AlAsO4 (space group I-4) by LDA -> calculated min. direct gap 4.681 eV
Na3HfF8 (space group Cmcm) by SevenNet-l3i5+D3(BJ) (machine-learned potential) -> bulk modulus 29 GPa
cubic GaPtLi2 (space group F-43m, no. 216), ε_biax = +1.5% in the (110) plane by SevenNet-l3i5 (machine-learned potential) -> strain energy 2.625 meV per atom, mean in-plane normal stress in the tension-positive convention 1.934 GPa
monoclinic ordered WS1.75Te0.25 (space group Cm, no. 8), uniaxially strained by +1.6% along [100], zero transverse strain by PBE+D3(BJ) -> CBM effective mass 0.63 mₑ